1. 4H-carborundum (space group P6₃mc, #186), Cu on the Si site (CuSi), 4H polytype, Si(h) site, q = -2, 1 unpaired electron, no phonon-carrier scattering, defect concentration 1×10²⁰ cm⁻³, directionally averaged: r2SCAN + T-matrix and Boltzmann transport (remark: this method missed its lab check on dopants that give free carriers; leaves out scattering by the defect's spin or reorientation; rough, as its electronic state depends on the k-points; sensitive to a small gap between the defect's levels) κ_lat at 300 K with the defects modeled as pure mass disorder 254 W m-1 K-1
2. β-trisilicon tetranitride (space group P6₃/m, #176), Hf on the Si site (HfSi), [defect] = 1×10²⁰ cm⁻³, q = -2, ignoring scattering from mobile carriers: PBEsol (partly with r2SCAN force constants) + T-matrix and Boltzmann transport (remark: the same calculation in r2SCAN missed its lab check on dopants that give free carriers; the defect's scattering is probably a little low; this method makes the pure crystal's conductivity far too high) κ_L (⊥ c, 300 K) 33.2 W m-1 K-1, lattice thermal conductivity along the c axis at 300 K 56.1 W m-1 K-1